r²SCAN+rVV10 gives hexagonal InN(10-10) deposited on cubic Ge(111) a work of separation of 2.08 J/m², a shortest distance across of 1.95 Å and an interface dipole of -0.349 eV.
r²SCAN+rVV10 predicts that orthorhombic Gd3NbO7(010) deposited on M'-type GdTaO4(001) has a work of separation of 1.61 J/m², a shortest distance across of 2.12 Å and an interface dipole of 0.00747 eV.
r²SCAN+rVV10 gives cubic TiN(100) deposited on cubic ZrO2(110), lattice match 2 (remark: this method failed a lab check: work of separation) a work of separation of 1.53 J/m².
r²SCAN+rVV10 gives P63/m Ba4Ta2O9(10-12) on I41/amd ScPO4(100) a work of separation of 0.643 J/m², a shortest distance across of 1.92 Å and an interface dipole of -1.02 eV.